DFT results

reaction of H3PO4 with VO(OH)2–OVO(OH)2 (model compound for V2O5) that cleaves the V–O linkage in aqueous solution, 3 additional explicit H₂O, etchant at 1 mol L⁻¹, path starting with binding of the new group at the metal center / LC-ωPBE-D3(BJ)/SMD//B3LYP-D4 (remark: this method missed its lab check; includes the metal's uptake of water; the metal may hold too few waters; forms with a further bridge, which can be much lower, were left out) / Gibbs energy of the second intermediate relative to the separated reactants (with the bond whole and a new group other than water on the metal, 25 °C) 26.7 kJ/mol